Calculated properties

We ran PBEsol + dilute-defect thermodynamics on pentatitanium trisilicide [P6_3/mcm] (0.2 at.% Ti-rich) (remark: the same calculation in r2SCAN missed its lab check on diffusion in compounds) and found that its effective activation energy for Ti-vacancy-mediated diffusion in the basal plane at 300 °C (formation + migration) is 6.44 eV and its in-plane (⟂ c) effective diffusion activation energy at 300 °C, divacancy mechanism, including formation and migration terms is 5.93 eV.